## tetragonal In2 Mg1 Se4 (space group P-42m)
PET-OMat-S (machine-learned potential) results
volume: 29.6 Å³/atom

## tetragonal C1 Si1 (space group P-4m2)
r²SCAN results
lattice constant a: 2.920 Å
lattice constant c: 9.911 Å
density: 3.152 g/cm³
mean distance to the nearest neighbour: 1.799 Å
experimental value: C1 Si1 (4H, P63mc): density = 3.2 g/cm³